Bismuth replacing zinc (Bi_Zn) in wurtzite ZnO was studied in DD-RSH-CAM, where its closest bismuth–oxygen distance, charge state +1 equals 2.15 Å and its Bi off-site displacement, q = +1 equals 0.04 Å.